First-principles data

Q: What does r2SCAN give for HfTiC2 (space group R-3m)?
A: The heat of formation is -1.1 eV per atom.